an optimally tuned hybrid with spin-orbit coupling gives Pb3SrS4 [R-3m, rhombohedral] a computed E_gap of 1.0 eV.

G0W0 with spin-orbit coupling predicts that HgAg2SiTeS3 [Cm, monoclinic] has a computed E_gap of 1.2 eV.

r2SCAN gives kanonaite (AlMnSiO5) a computed E_gap of 2.0 eV.

r2SCAN gives Ga2Mg4Nd [Cmmm, orthorhombic] (remark: 4f levels left out) a computed E_gap of 0.0 eV.

HSE06 predicts that InKTe2 [I4/mcm, tetragonal] has a computed E_gap of 1.8 eV.

HSE06 gives normal spinel magnesium orthotitanate a computed E_gap of 6.3 eV.

HSE06 gives Ba15MgHf4Ti12O48 [Cm] a computed E_gap of 4.1 eV.

r2SCAN gives NbCu3Te2S2 [Cmm2, orthorhombic] a computed E_gap of 1.2 eV.

G0W0 with spin-orbit coupling predicts that aluminum tantalate [Cmmm, orthorhombic] has a computed E_gap of 4.1 eV.

HSE06 gives PtSe2 [R-3m] a computed E_gap of 0.8 eV. Experiment gives PtSe2 (1T, P-3m1) a band gap of 0.62 eV (film, bilayer, scanning tunneling spectroscopy).

HSE06 predicts that MoNb2O6 [P4_2/mnm, tetragonal] has a computed E_gap of 0.8 eV.

HSE06 gives AlZnPS [Pmn2_1, orthorhombic] a computed E_gap of 2.9 eV.

r2SCAN predicts that WCr7Mg16N24 [Pm, monoclinic] has a computed E_gap of 0.0 eV.

evGW0 predicts that Zn3CdTe4 [P-43m, cubic] has a computed E_gap of 2.4 eV.

HSE06+D3 gives In7HoSb24S48 [Cm, monoclinic] (remark: 4f levels left out) a computed E_gap of 1.9 eV.

r2SCANh predicts that Sr15InGe16O48 [Fmm2] has a computed E_gap of 0.0 eV.

HSE06 gives S12A7 [P1, triclinic] a computed E_gap of 4.0 eV.

HSE06 gives AgSb7Te16F48 [P1, triclinic] a computed E_gap of 1.0 eV.

HSE06 predicts that FeTaSe3 [P21/m] has a computed E_gap of 0.0 eV.

HSE06 predicts that ScAsS [Pnma, orthorhombic] has a computed E_gap of 0.0 eV.

an optimally tuned hybrid with spin-orbit coupling gives SnRbS4 [P2_1/c, monoclinic] a computed E_gap of 2.9 eV. Experimentally, SnRbS4 (β) has a band gap of 2.14 eV (orthorhombic).

HSE06+D3 predicts that PbLi2GeS4 [I-42m, tetragonal] has a computed E_gap of 3.1 eV. When it is measured, the band gap is 2.41 eV (tetragonal).

r2SCANh predicts that LiNbO3-type zinc metatitanate has a computed E_gap of 4.2 eV. Measurements on ZnTiO3 (R-3) find a band gap of 3.06 eV.

DD-r2SCANH with spin-orbit coupling predicts that AgSO2AsF6 [P2_1/c, monoclinic] has a computed E_gap of 7.0 eV.

HSE06 gives Al7MgLa24O48 [Cm, monoclinic] a computed E_gap of 2.2 eV.

HSE06 gives CuSr2O2Br [R-3m, rhombohedral] a computed E_gap of 4.2 eV.

r2SCAN+rVV10 predicts that PrNaF4 [P1, triclinic] (remark: 4f levels left out) has a computed E_gap of 8.1 eV.

HSE06 predicts that Ti2ZnMgO6 [R3, rhombohedral] has a computed E_gap of 5.0 eV.

HSE06 gives Sr2(PO4)I [P21/c] a computed E_gap of 5.4 eV.

HSE06 gives AgSbBr4 [P2/c, monoclinic] a computed E_gap of 3.0 eV.

HSE06 predicts that TcV7Ca12O32 [P1, triclinic] has a computed E_gap of 3.0 eV.

HSEsol predicts that Mg3Zn12GeTe16 [I-4m2] has a computed E_gap of 1.1 eV.